Q: What does SOGGA give for phosphorus at the carbon position (P_C) in hexagonal AlC2GaTa4 [P-6m2] (1 of 8 replaced)?
A: The density of states within about 0.4 eV of the Fermi level is 0.376 states/eV per atom.

Task: estimate the HSE result for orthorhombic Au4Li3 [Immm].
Answer: density of states within about 0.4 eV of the Fermi level 0.211 states/eV per atom

Task: estimate the HSE result for oxygen at the carbon position (O_C) in tetragonal C4Nb4Ti [I4/m] (1 of 16 replaced).
Answer: density of states within about 0.4 eV of the Fermi level 0.320 states/eV per atom

Q: What does TM give for tungsten at the niobium position (W_Nb) in monoclinic NbSb4V [Cm] (1 of 6 replaced)?
A: The density of states within about 0.4 eV of the Fermi level is 0.391 states/eV per atom.

Q: What does rev-vdW-DF2 give for gallium at the germanium position (Ga_Ge) (site 1 of 3) in orthorhombic ordered SrSi0.25Ge0.75 [Pmm2] (1 of 12 replaced)?
A: The density of states within about 0.4 eV of the Fermi level is 0.395 states/eV per atom.

Task: estimate the HISS result for neutral interstitial carbon (C_i) in tetragonal HfSi2Ti2 [P4/mbm] (30-site supercell).
Answer: density of states within about 0.4 eV of the Fermi level 0.428 states/eV per atom

Task: estimate the GGA-PBEsol result for rhombohedral MnNi3 [R-3m].
Answer: density of states within about 0.4 eV of the Fermi level 1.245 states/eV per atom, spin polarisation near the Fermi level 17.23 % and largest spin moment on one atom 2.974 μB
In the lab, MnNi3 (Pm-3m) shows an ordered moment of 3.15 μB (for Mn, atomically ordered alloy, approximate value).

Task: estimate the HISS result for In2BSb3 [I-4m2].
Answer: density of states within about 0.4 eV of the Fermi level 0.038 states/eV per atom